DFT results

At the DFT (LDA) level, Sb$_{Si}$ in orthorhombic manganese silicon nitride (space group Pna2$_1$, no. 33) (1/8 substitution) (remark: doubtful: it includes the strain energy of another functional's geometry) shows a substitutional energy of 6.42 eV.